First-principles data

1. fluorinated monoclinic HfO2(001), with 7.6 bridging F per nm², C atom (in C4F5; bonded to 2 F and C; one of 2 alike) of reacted hexafluorobutadiene (split into C4F5 (on Hf and O) and F (on Hf)), coverage 0.95 per nm²: HSE06 ΔSCF on r²SCAN+rVV10 geometries (remark: its lab check passed, but had no case like this; one of several forms of this termination; the surface is metastable, as it has a lower form; other products may be lower) binding energy Eb of the carbon 1s level with respect to the vacuum level of the surface without adsorbates (calibrated to one measured line) 295.35 eV